DFT results

Q: What does HISS give for the (100) surface plane of orthorhombic Ga2BN2P (space group No. 44) (film 9.6 angstroms in thickness)?
A: The calculated band gap is 2.98 eV.

Task: estimate the r²SCAN result for the (110) surface plane of tetragonal CdHgS2 (space group No. 122) (film 8.3 angstroms in thickness).
Answer: ionization potential 6.03 eV

Task: estimate the LDA result for Sn incorporated on the Al sublattice in tetragonal GaAl2P2Sb (space group No. 119) (1/10 substitution).
Answer: calculated widest gap near the Fermi level 0.620 eV and calculated gap between filled and empty levels 0.000 eV

Q: What does GGA-PBEsol give for the (100) surface plane of tetragonal ZrTaSi (space group No. 129) (film 9.5 angstroms in thickness)?
A: The work function is 4.06 eV.

Task: estimate the GGA-PBEsol result for Cu3GaAl2Se6 (space group C2).
Answer: energy of formation -0.55 eV per atom

Q: What does HSE give for the (10-10) surface plane of hexagonal Mg3RuRh2Sn3 (space group No. 189) (film 13.0 angstroms in thickness) (remark: doubtful: it includes the strain energy of another functional's geometry)?
A: The surface energy is 1.32 J/m².

Q: What does r²SCAN give for the (11-20) surface plane of hexagonal LaYNi4Sn2 (space group No. 187) (film 10.9 angstroms in thickness)?
A: The work function is 3.90 eV.

Q: What does HSEsol give for hexagonal Mn6Cu5AuGa6 (space group No. 189) (middle one of the dopant pairs) (remark: doubtful: it includes the strain energy of another functional's geometry)?
A: The interaction energy of the pair (negative for attraction) is 0.004 eV.